Simulation summary

| crystal | space group | expt. | theory | m$_{e}$* [m0] |
|---|---|---|---|---|
| Ag2Pd(SO4)2 | P-1 | - | r2SCAN meta-GGA | 7.40 |
| Li4NiSeO6 | C2 | - | r²SCAN+U | 0.83 |
| tetragonal CrSr$_{3}$O$_{5}$ | I4/mcm, tetragonal | - | r²SCAN+U | 2.80 |
| orthorhombic TiO$_{7}$I$_{2}$ | Cmc2$_{1}$, orthorhombic | - | r²SCAN+rVV10 | 1.40 |
| MnSbF4 | I41/amd | - | r²SCAN+U | 1.10 |
| monoclinic silica (SiO$_{2}$) | Cm, monoclinic | SiO2 (amorphous): electron mass = 0.5 m_e (film, tunnelling effective mass, thermally grown thin oxide, Fowler-Nordheim tunnelling) | r2SCAN meta-GGA | 0.68 |
| rhombohedral MnPbK$_{2}$Br$_{6}$ | R$\bar{3}$, rhombohedral | - | r²SCAN+U+rVV10 | 1.10 |
| monoclinic BiLaSrBaO$_{6}$ | Pc, monoclinic | - | r2SCAN meta-GGA | 1.00 |